LDA (VWN) gives ordered Cs0.5Rb1.5NaP (P3m1) (remark: doubtful: it includes the strain energy of another functional's geometry) a ΔE_mix vs. P63/mmc Rb2NaP and P63/mmc Cs2NaP of 3.420 meV per atom.